Simulation summary

| crystal | system | functional | remark | result |
|---|---|---|---|---|
| low-density non-crystalline InGaZnO4 (mass density 5.24 g/cm³) | O atom (neighbours Ga at 1.82 Å (which has 4 O), In at 2.16 Å (5 O), In at 2.19 Å (6 O); 3.47 Å from the defect) at an O vacancy holding one H (charge +1; as H on metal; the missing O was bonded to 1 In, 1 Ga and 1 Zn; nearest metals In at 2.1 Å, Zn at 2.4 Å, Ga at 3.3 Å, In at 3.5 Å and Zn at 3.7 Å) | LAK on r2SCAN geometries | such values missed their lab check; a learned potential made the glass; includes a lasting rearrangement of the glass; the sign means little, as η is near 1 | electric quadrupole coupling constant C_Q of the O-17 nucleus -4.05 MHz; quadrupolar asymmetry parameter η_Q 0.92 |
| gas-phase ion-pair formation e⁻ + BBr3(PMe3) → BBr2(PMe3)⁺ + Br⁻ + e⁻ | - | r2SCAN-D4//ωB97X-D3(BJ) | not checked against measurements | 0 K thermochemical limit for the reaction 6.02 eV |
| bare TiN(100) | reaction RuCp2 → Ru(C5H5)* + C5H5* (RuCp2 = bis(cyclopentadienyl)ruthenium), 1.16 nm² cell | optB88-vdW//r2SCAN+rVV10 | not checked against measurements | reaction energy to the adsorbed products, relative to the separated reactants -1.66 eV |
| CH3OH on the Si-terminated (021) facet of TiSi2 in the C49 structure (axis convention a < c < b) | - | detailed balance with unit sticking on rev-vdW-DF2 | this method missed its lab check on binding energies | lg(k_des/s⁻¹) at T = 200 °C 11.1; lg(k_des/s⁻¹) at T = 300 °C 11.8; lg(k_des/s⁻¹) at T = 400 °C 12.3 |